{"formula": "Sn2SiGe2", "sg": "R3m, no. 160", "xc": "r2SCAN", "remark": "without LO-TO splitting", "highest phonon wavenumber at q = 0 (without LO–TO splitting) [cm^-1]": 366}
{"formula": "Sn6SiC", "sg": "P3m1, no. 156", "case": "+1.5% biaxial strain parallel to (0001), zero out-of-plane strain", "xc": "GFN1-xTB (tight binding)", "remark": "without LO-TO splitting", "highest phonon wavenumber at q = 0 (without LO–TO splitting) [cm^-1]": 543}
{"formula": "Ta4GaC2P", "sg": "P-6m2, no. 187", "xc": "HSE06", "remark": "without LO-TO splitting", "highest phonon wavenumber at q = 0 (without LO–TO splitting) [cm^-1]": 672}
{"formula": "Hf3N", "sg": "P6_322, no. 182", "xc": "r2SCAN", "remark": "without LO-TO splitting", "highest phonon wavenumber at q = 0 (without LO–TO splitting) [cm^-1]": 528}